Al(CH3)2 adsorbed on Al-terminated RuAl(100) precovered with 3.1 (Cp) per nm², 1.61 nm² cell; rev-vdW-DF2 (remark: an adsorbed state may be short-lived); d(Al–C) in the adsorbate 1.97 Å; d(C–H) in the adsorbate 1.10 Å